When hcp Fe in P63/mmc is calculated with DFT (PBEsol), the lowest zone-centre optic mode frequency (negative when imaginary) is 247.9 cm-1.